Computed values

Task: estimate the HSE06 result for In in place of Al close to the boundary between an amorphous Al2O3 film and the underlying bixbyite-structure In2O3(001) (within a-Al2O3, 1.4 Å beyond interface 1, first shell of 4 O) (remark: one site in one model; shallow levels aren't counted).
Answer: equilibrium charge state at any Fermi energy within the band gap of bixbyite-phase In2O3 0.00 e

Q: What does optB88-vdW//rev-vdW-DF2 give for the reaction AlH3F* → AlH2F* + H* on Al-terminated D023-ZrAl3(110) (remark: this method puts whole depositions too far uphill)?
A: The ΔE_rxn (species adsorbed separately) is -0.26 eV.